{"compound": "La₂Cu₂O₅", "space_group": "No. 55", "system": "vanadium-on-lanthanum substitution, 1 out of 8", "method": "PET-MAD-S 1.6 (machine-learned potential)", "energy of substitution [eV]": 3.57}